DFT results

Ta2Ru5B2P [P4/mbm]; r2SCAN; reflectance (450 nm): 52 %; reflectance (550 nm): 52 %; reflectance (633 nm): 52 %; reflectance (650 nm): 52 %
Pd21Sn2P6 [Fm-3m, cubic]; r2SCAN; reflectance (450 nm): 43 %; reflectance (550 nm): 53 %; reflectance (633 nm): 59 %; reflectance (650 nm): 58 %
Ca3Mg2Rh [C2/c, monoclinic]; r2SCAN; reflectance (450 nm): 57 %; reflectance (550 nm): 59 %; reflectance (633 nm): 59 %; reflectance (650 nm): 60 %
Ag4GaAl7 [P-3m1, trigonal]; r2SCAN; reflectance (450 nm): 76 %; reflectance (550 nm): 78 %; reflectance (633 nm): 82 %; reflectance (650 nm): 82 %
SrRhPdBi2 [P21/m, monoclinic]; r²SCAN+rVV10; reflectance (450 nm): 40 %; reflectance (550 nm): 48 %; reflectance (633 nm): 54 %; reflectance (650 nm): 56 %
Hf3NbC2N2 [R-3m, rhombohedral]; r2SCAN; reflectance (450 nm): 18 %; reflectance (550 nm): 55 %; reflectance (633 nm): 80 %; reflectance (650 nm): 82 %
CaNiAl4 [Cmcm, orthorhombic]; r2SCAN; reflectance (450 nm): 59 %; reflectance (550 nm): 58 %; reflectance (633 nm): 61 %; reflectance (650 nm): 61 %
Rh2Cu3Zn3 [Pmmm, orthorhombic]; r2SCAN; reflectance (450 nm): 53 %; reflectance (550 nm): 55 %; reflectance (633 nm): 56 %; reflectance (650 nm): 57 %